When an O atom (bonded to N and Si of the surface) of adsorbed atomic O on β-Si3N4(0001) with 6.0 F and 6.0 NH per nm² (coverage 0.67 per nm²) is calculated with r²SCAN ΔSCF on r²SCAN+rVV10 geometries (remark: not checked against measurements; a bond of the surface opens), the O 1s binding energy shift relative to O bonded to 2 H in gas-phase H2O is -2.15 eV, the O 1s CLS in the initial-state approximation, relative to O bonded to 2 H in an isolated H2O molecule is 1.10 eV and the O 1s BE shift due to final-state effects, referenced to O with 2 bonded H neighbors in H2O vapor is -3.25 eV.

When the carbon–lanthanum complex (C_O–La_Hf) in HfO2 in Pca21 (charge +1, at a 4-fold site of O, C1 symmetry, atom: the defect's C, with 2 O, 3 Hf and 1 La as neighbours) is calculated with r²SCAN, the Einstein frequency along the stiffest axis (all other atoms fixed) is 785 cm-1, the ν̃_E (intermediate-stiffness axis, all other atoms fixed) is 665 cm-1 and the ν̃_E (softest axis, all other atoms fixed) is 522 cm-1.

When a shorted capacitor of polar (Pca21) ZrO2 (001) between Mo(110) electrodes (8 cation planes thick, bcc Mo strained to fit the film, abrupt single-domain model, polarization counted from cubic fluorite, polarized from bottom to top, with one O moved from the film's outermost layer into the electrode at the bottom interface, one per 80 Å², neutral cell, planes counted from the interface that the polarization points away from) is calculated with r²SCAN+rVV10 (remark: not checked against measurements), the mean cation Bader charge q_Bader in cation plane 1 is 2.42 e, the mean cation Bader charge q_Bader in cation plane 2 is 2.68 e, the mean cation Bader charge q_Bader in cation plane 3 is 2.68 e, the mean cation Bader charge q_Bader in cation plane 4 is 2.68 e, the mean cation Bader charge q_Bader in cation plane 5 is 2.68 e and the mean cation Bader charge q_Bader in cation plane 6 is 2.68 e.

When a 4-atom Cu cluster on bare InP(110) (lowest form found, unreacted with the surface) is calculated with rev-vdW-DF2 (remark: the same calculation in r2SCAN+rVV10 missed its lab check; an atom lies within the surface; includes a change of depth between the clusters; rests on an intact structure that is metastable against reacting with the surface), the E_frag (2 + 2 atoms, fragments adsorbed) is 0.27 eV.

When an O atom (bonded to C and Hf, and to Ru of the surface) of intact adsorbed Hf(MeCp)2Me(OMe) on clean Ru(0001) (surface coverage 0.63 nm⁻²) is calculated with r²SCAN+rVV10 (remark: partly dissociated, with a bond stretched by over 18%; at best metastable, as a reacted form is lower), the r(O-C) is 1.41 Å, the r(O-Hf) is 1.97 Å, the O(adsorbate)-Ru(surface) bond distance is 2.17 Å and the z − z(top heavy atom of the adsorbate-free surface) is 2.2 Å.

We ran rev-vdW-DF2 on SiH3CH3 adsorbed on Si-terminated tetragonal MoSi2(112) precovered with 8.1 Cl per nm² (1.24 nm² cell) (remark: this method missed its lab check on clean surfaces; the surface itself rearranges; the layer has a lower arrangement that the search missed; may include a further rebuilding of the surface) and found that its surface binding energy of the adsorbate, Eb (negative if bound) is -0.33 eV and its weakening of adsorption relative to the clean surface (positive if weaker) is -0.01 eV.

When a Cl atom (in Cl2Mo; bonded to Mo; Cl-Mo 2.24 Å) of the adsorbed product of the step O-H* + (O)2MoCl3* → (O)3MoCl2* + HCl (earlier: MoCl5 binds at O-H and loses Cl as HCl, then the grafted group loses Cl as HCl to another O-H) on OH-terminated amorphous SiO2 (4.1 OH nm⁻²) (surface coverage 0.69 nm⁻²) is calculated with PBEsol ΔSCF on r²SCAN+rVV10 geometries (remark: not checked against measurements; one small patch, and a learned potential made the glass; the surface is metastable, as it has a lower form; the product may have lower forms), the Cl 2p3/2 binding energy shift relative to Cl bonded to H in gas-phase HCl is -2.02 eV.

We ran ωB97M-V/C-PCM//B3LYP-D4 on the cleavage by aqueous NH3 of the Ti–N bond in a Ti(OH)3-NHTi(OH)3 cluster modeling the oxidized surface of titanium nitride (3 additional explicit water molecules, 1 M etchant, pathway in which the metal first binds the incoming group) (remark: this method missed its lab check; the metal has fewer neighbors than in many solids, so may react far more easily than its film; the metal may hold too few waters; ωB97M-V's barriers on metals are below measured ones; forms with a further bridge, which can be much lower, were left out) and found that its Gibbs free energy barrier at 25 °C (largest rise from the reactants or any preceding minimum) is 21.2 kJ mol⁻¹ and its log10 of the Eyring rate constant per bond (s⁻¹) at 25 °C and 1 M etchant is 9.1.

When Zr-O bond breaking by H3PO4(aq) in ZrO2 modeled as a Zr(OH)3-OZr(OH)3 cluster (4 additional explicit water molecules, 1 M etchant, pathway in which the metal first binds the incoming group) is calculated with ωB97M-V/SMD//B3LYP-D4 (remark: this method missed its lab check; includes the metal's uptake of water; the metal may hold too few waters; forms with a further bridge, which can be much lower, were left out), the reactant-complex free energy at 25 °C, referenced to the free reactants is -123.5 kJ mol⁻¹, the activation free energy from the separated reactants to the first transition state (Zr–O bond formation) at 25 °C is -92.3 kJ mol⁻¹, the free energy of intermediate 1 (bond not yet cleaved, new ligand other than water bound to the metal) at 25 °C with respect to the separated reactants is -134.9 kJ mol⁻¹, the ΔG(IM2) relative to isolated reactants (bond unbroken, new metal-bound group other than H₂O, T = 25 °C) is -102.6 kJ mol⁻¹, the Gibbs free energy change from the isolated reactants to transition state 3 (zirconium–oxygen bond scission) at 25 °C is -80.6 kJ mol⁻¹ and the relative Gibbs energy of the post-reaction complex (25 °C, separated reactants as zero) is -114.6 kJ mol⁻¹.

We ran r²SCAN on HfOsP in P-62m (remark: not checked against measurements; the lattice has imaginary phonons at 295 K in one or more functionals) and found that its percentage Hf s character of the projected density of states at the Fermi level is 1 %, its Hf p contribution to the projected density of states at the Fermi level is 1 %, its Hf d contribution to the projected density of states at the Fermi level is 42 %, its percentage Os s character of the projected density of states at the Fermi level is 2 %, its Os p contribution to the projected density of states at the Fermi level is 2 % and its Os d contribution to the projected density of states at the Fermi level is 39 %.

We ran PBEsol on the Σ59 (553)[1-10] symmetric tilt grain boundary in fcc Cu (0 K tensile test along the boundary normal without Poisson contraction, 50-site bicrystal, smallest width 2.5 Å, boundary separation 12 Å, cutoff energy 450 eV, strain referenced to the pristine bicrystal length, tensile positive) (remark: not fully relaxed) and found that its stress along the loading direction at 18.75% strain is 12.6 GPa, its stress along the loading direction at 19.5% strain is 12.5 GPa and its stress along the loading direction at 24% strain is 12.5 GPa.

When an O atom (bonded to 2 Ga and 1 Zn; 3.76 Å from the defect) at an O vacancy holding one H (charge +1; as H on metal; the missing O was bonded to 2 Ga and 1 Zn; nearest metals Ga at 1.6 Å, Zn at 2.3 Å, Ga at 2.8 Å, Ga at 2.8 Å and Ga at 3.2 Å) in amorphous Ga-Zn oxide (Ga:Zn = 5:1) is calculated with r²SCAN (remark: not checked against measurements; a learned potential made the glass; without the cell's charged background, about 0.2 eV higher per unit of positive charge; with the core hole its sign may differ), the initial-state O 1s core-level binding energy shift relative to the O average in the defect-free film is 0.09 eV and the initial-state oxygen 1s core-electron binding energy minus that of the same atom without the defect is 0.10 eV.

When the calcium–zinc complex (Ca_Al–Zn_Al) in alpha-Al2O3 in R-3c (charge -1, spin 1/2, about C1 symmetry, nucleus: Ca with 6 O at 2.08 to 2.34 Å, part of the defect, 4.11 Å from the atom with the most spin) is calculated with PBEsol on HSE06 geometries (remark: the isotropic part lacks core polarization), the ⁴³Ca Fermi-contact hyperfine constant is -6.43 MHz and the anisotropic ⁴³Ca hyperfine constant b (A∥ = a + 2b) is -3.42 MHz.

We ran HSE06 on the boron–phosphorus complex (B_Si–P_Si) in sinoite (Si2N2O) (charge -1, spin 1/2, about C1 symmetry, nucleus: O with 1 Si at 1.63 Å and 1 P at 1.65 Å, 1.65 Å from the atom with the most spin) (remark: this charge is never the stable one) and found that its ¹⁷O hyperfine coupling (Axx + Ayy + Azz)/3 is -127 MHz, its ¹⁷O dipolar hyperfine coupling T (A∥ = a_iso + 2T) is -14.7 MHz, its e²qQ/h for ¹⁷O is -7.16 MHz, its electric field gradient asymmetry parameter is 0.44, its atomic spin population (Voronoi partitioning) is 0.110 electrons and its PAW-sphere s spin population of the atom is 0.014 electrons.

We ran RPBE//rev-vdW-DF2 on the surface reaction RhCl(CO)2* + H* → Rh(CO)2* + HCl* on an Al/Rh-terminated RhAl(110) slab precovered with 11.9 H adatoms per nm² (1.01 nm² surface supercell) and found that its activation energy Ea (reference: reactants adsorbed separately) is 1.23 eV.

When an adlayer of AlF on Ir(100) (1.19 nm² cell) is calculated with harmonic free energies on optB88-vdW//rev-vdW-DF2 (remark: not checked against measurements; rough, and ignores reactions; a lower bound, as no denser layer was counted), the θeq at 200 °C and 10 Pa AlF is 13.4 per nm², the θeq at 300 °C and 10 Pa AlF is 13.4 per nm² and the θeq at 400 °C and 10 Pa AlF is 13.4 per nm².

When the As vacancy at the perfect screw dislocation in GaAs in F-43m (Burgers vector 1/2⟨110⟩, line along ⟨110⟩, core structure: glide set, reconstructed with a double period, one defect per 16.0 Å of line) is calculated with r²SCAN (remark: this method missed its lab check in Si), the binding energy to the dislocation (positive = attractive) at a Fermi level 0.14 eV above the VBM is 1.72 eV and the binding energy to the dislocation (positive = attractive) at a Fermi level 0.79 eV above the VBM is 2.30 eV.

We ran HSE06 on the germanium–yttrium complex (Ge_La–Y_La) in hexagonal La2O3 (charge 0, spin 1/2, about Cs symmetry, nucleus: La with 7 O at 2.37 to 2.83 Å, 3.87 Å from the atom with the most spin, mean of 2 alike) (remark: this charge is never the stable one; the isotropic part lacks core polarization) and found that its ¹³⁹La isotropic hyperfine coupling constant is 7.69 MHz and its axial component T of the ¹³⁹La A-tensor (A∥ = a_iso + 2T) is 1.14 MHz.

When Y on Al's site next to Zn on Al's site in wurtzite AlN in P63mc (charge +1, spin 1, about C1 symmetry, nucleus: Zn with 4 N at 1.93 to 2.19 Å, part of the defect, 1.96 Å from the atom with the most spin) is calculated with r²SCAN on HSE06 geometries, the eQV_zz/h (⁶⁷Zn) is 36.6 MHz and the atomic spin population (Voronoi partitioning) is 0.086 electrons.

When the etch step F2(g) → F (on a further Si) + F (on the site's own Si), with the surface's Ge-Si and Si-Ge parted (the first reaction of F2 near the Si-Si back bond of (*Ge)(*Si)SiF2; once the site has reacted with 1 F2) on fluorine-passivated Si0.5Ge0.5(100)-2×1 surface with a single F bonded to every dimer atom (at a site with one Si that starts bonded to F at 1.59, F at 1.59, Si at 2.34 and Ge at 2.38 Å, 1.22 nm² cell) is calculated with HSE06-D3(BJ)//r²SCAN+rVV10 (remark: its k-points omit Γ, so the gap may be too wide; one random arrangement of the alloy; the saddle may be that of another motion), the calculated electronic band gap of the thin slab in the transition structure, with surface states included is 1.74 eV.

We ran r²SCAN on the platinum–vacancy pair moving on the zirconium sublattice in rocksalt ZrN in Fm-3m (path: the lowest for long-range travel) (remark: not checked against measurements) and found that its ΔP_min, lowest principal value of the transition-state elastic dipole tensor less the orientational average of the ground-state one (P > 0 for expansion) is -2.5 eV, its intermediate principal value of the saddle-point elastic dipole tensor relative to the orientation-averaged ground state (positive = expansive) is 4.3 eV and its highest principal value of the activation elastic dipole tensor (saddle point minus orientation-averaged ground state, positive for expansion) is 16.1 eV.

We ran RPBE//rev-vdW-DF2 on the elementary step AlI3* → AlI2* + I* on Al3Sc(111) (Al/Sc termination) precovered with 3.0 cyclopentadienyl (Cp) per nm² (2.03 nm² surface supercell) (remark: may include a further rebuilding of the surface; any barrier to entering the layer is left out) and found that its apparent activation energy relative to the gas-phase reactant is 0.33 eV.

We ran HSE06 on r²SCAN geometries on an O atom (bonded to 3 In; 2.80 Å from the defect) at an O vacancy (charge +2; the missing O was bonded to 3 In and 1 Ga; nearest metals Ga at 2.2 Å, In at 2.3 Å, In at 2.8 Å and Ga at 3.9 Å) in amorphous oxide with a metal composition of In:Ga:Zn = 10:1:1 (remark: such values missed their lab check; a learned potential made the glass; includes a lasting rearrangement of the glass; the sign means little, as η is near 1) and found that its ¹⁷O C_Q is 2.60 MHz.

When a regular Si-Si bond with added H near the interface of SiO2 on Si0.5Ge0.5(001) strained to Si (1.6 Å into the Si0.5Ge0.5 from interface 1) is calculated with HISS (remark: one site in one model; a metastable level in HSE06; its depth differs with its charge; the same calculation in HSE06 missed its lab check), the defect transition level (+1/0) above EV of Si0.5Ge0.5 is 0.55 eV and the defect transition level (0/-1) above EV of Si0.5Ge0.5 is 0.58 eV.

When Nb on In's site in InAlP2 in P-4m2 is calculated with r²SCAN (remark: the spin is unsure), the number of unpaired electrons in the +2 charge state is 0.0, the number of unpaired electrons in the +1 charge state is 1, the number of unpaired electrons in the 0 charge state is 2, the number of unpaired electrons in the -1 charge state is 3, the Nb local moment for q = +1 (PAW sphere) is 0.73 μ_B and the Nb local moment for q = 0 (PAW sphere) is 1.29 μ_B.

We ran HSE06 + one-dimensional multiphonon theory on Au on Hf's site in HfZrO4 in Pc (net spin 0 μB at charge -3 and 1 μB at charge -4) (remark: it has rearranged away from the named sites; one charge is never the lowest (negative U); the repulsion is overstated; such values missed their lab check badly, and real capture can be far faster) and found that its electron capture cross section by direct multiphonon emission at room temperature for the defect in charge state -3 is 2.5e-23 cm², its electron capture cross section by direct multiphonon emission at 450 K for the defect in charge state -3 is 2.1e-21 cm², its Cn (300 K, direct multiphonon capture, defect charge q = -3 before capture) is 2.1e-16 cm³/s and its apparent activation energy for thermally activated electron capture, from σn(T) near 300 K, capture at charge -3 is 0.33 eV.

We ran ωB97M-V/SMD//B3LYP-D4 on the aqueous cleavage of the Ge-O bond of Ge(GeH3)3-OH (a cluster model of germanium) by F⁻ (3 additional explicit water molecules, 1 M etchant, associative mechanism) (remark: this method missed its lab check) and found that its relative Gibbs energy of the post-reaction complex (25 °C, separated reactants as zero) is 77.3 kJ mol⁻¹.

We ran HSE06 on the niobium–vacancy complex (Nb_Zr–Va_O) in m-ZrO2 (charge +2, spin 1/2, on the O site with 3 Zr at a mean 2.09 Å, about C1 symmetry, nucleus: O with 1 Nb at 1.93 Å and 2 Zr at 2.18 to 2.24 Å, 1.93 Å from the atom with the most spin) and found that its ¹⁷O hyperfine coupling (Axx + Ayy + Azz)/3 is 3.25 MHz, its ¹⁷O dipolar hyperfine coupling T (A∥ = a_iso + 2T) is -3.14 MHz, its atomic spin population (Voronoi partitioning) is 0.017 electrons, its PAW-sphere s spin population of the atom is -0.001 electrons and its spin-up minus spin-down p occupation in the atom's PAW sphere is -0.007 electrons.

We ran r²SCAN-D4//ωB97X-D3(BJ) on the gas-phase ligand exchange AlH(CH3CH(CH3)O)(CH3) + SiH4 → AlH2(CH3CH(CH3)O) + SiH3CH3 (remark: not checked against measurements) and found that its reaction enthalpy ΔHr (298 K) is 8.0 kJ mol⁻¹.

We ran rev-vdW-DF2 on the band of the umbrella of CH3 bonded to O (one mode per cell) at the reacting site before the step OMe* → O* + CH3* (earlier: OMe is adsorbed alone) on clean Mo(110) (1.1 nm² supercell) (remark: not checked against measurements) and found that its infrared intensity per cell for polarization perpendicular to the surface is 3.4 km/mol.

When an osmium atom occupying a gallium lattice site in CuAu-I ordered InGaAs2 (In and Ga in alternate (001) planes (the real alloy is mostly random), charge +1, atom: As with 1 Os at 2.37 Å, 1 Ga at 2.54 Å and 2 In at 2.67 Å, 2.4 Å from the defect) is calculated with r²SCAN, the As Bader charge q (ground state) is -0.46 e and the Bader charge difference Δq of As (defective minus pristine crystal) is 0.23 e.

When the decomposition of adsorbed BH2OC(CF3)(CHC(CF3)(O)) to adsorbed hfac and BH2 on Rh(100) (hfac: hexafluoroacetylacetonate) is calculated with RPBE//rev-vdW-DF2, the apparent activation energy relative to the gas-phase reactant is 0.28 eV.